Computed values

* CaNi (No. 166): r²SCAN density ρ 3.32 g/cm³, atomization energy per atom 3.48 eV per atom, DOS at the Fermi level 0.647 per eV per atom
* Co15Ni2Pd (No. 189): r²SCAN density ρ 9.38 g/cm³, energy relative to the most stable decomposition products 45 meV/atom, atomization energy per atom 4.65 eV per atom, DOS at the Fermi level 0.83 per eV per atom
* CaMgO2 (R-3m): r²SCAN density ρ 3.48 g/cm³, energy relative to the most stable decomposition products 93 meV/atom, atomization energy per atom 5.37 eV per atom
* CaSeO4 (No. 152): r²SCAN density ρ 3.70 g/cm³, atomization energy per atom 4.42 eV per atom [measured: CaSeO4 (tetragonal, I41/a): density 3.93 g/cm³]
* ZrMo2O7 (No. 2): r2SCAN+rVV10 density ρ 5.58 g/cm³, energy relative to the most stable decomposition products 45 meV/atom, atomization energy per atom 6.38 eV per atom, DOS at the Fermi level 0.11 per eV per atom
* TaBF8 (No. 12): r2SCAN+rVV10 density ρ 4.29 g/cm³, energy relative to the most stable decomposition products 12 meV/atom, atomization energy per atom 5.46 eV per atom
* W3SiN5 (No. 162): r²SCAN density ρ 11.41 g/cm³, energy relative to the most stable decomposition products 15 meV/atom, atomization energy per atom 6.57 eV per atom, DOS at the Fermi level 0.06 per eV per atom
* TlAgF4 (C2/c): r²SCAN density ρ 7.42 g/cm³, energy relative to the most stable decomposition products 22 meV/atom, atomization energy per atom 3.14 eV per atom
* TiNb2O4 (No. 1): r2SCAN+U density ρ 5.86 g/cm³, energy relative to the most stable decomposition products 45 meV/atom, DOS at the Fermi level 0.15 per eV per atom
* Al2Te3 (No. 12), nonmagnetic calculation: r2SCAN+rVV10 density ρ 4.40 g/cm³, atomization energy per atom 3.49 eV per atom [measured: Al2Te3 (hexagonal, P63mc): density 4.5 g/cm³; Al2Te3 (phase not stated): cohesive energy 3.36 eV per atom (heats of formation)]
* TiTa3N6 (No. 5): r²SCAN density ρ 9.51 g/cm³, energy relative to the most stable decomposition products 58 meV/atom, atomization energy per atom 7.08 eV per atom, DOS at the Fermi level 0.10 per eV per atom
* Cu2Pd3Te4 (No. 8): r2SCAN+rVV10 density ρ 8.38 g/cm³, energy relative to the most stable decomposition products 98 meV/atom, atomization energy per atom 3.70 eV per atom, DOS at the Fermi level 0.50 per eV per atom
* SrGa2GeSiO8 (No. 2): r²SCAN density ρ 4.01 g/cm³, energy relative to the most stable decomposition products 24 meV/atom, atomization energy per atom 5.45 eV per atom
* GeMoO4 (No. 113): r²SCAN density ρ 6.27 g/cm³, energy relative to the most stable decomposition products 53 meV/atom, atomization energy per atom 5.39 eV per atom, DOS at the Fermi level 0.06 per eV per atom
* Fe6Co2Al (No. 164): r²SCAN density ρ 7.65 g/cm³, energy relative to the most stable decomposition products 16 meV/atom, atomization energy per atom 4.74 eV per atom, DOS at the Fermi level 0.53 per eV per atom
* BiCuNi2O6 (No. 2): r2SCAN+U+rVV10 density ρ 7.84 g/cm³, energy relative to the most stable decomposition products 77 meV/atom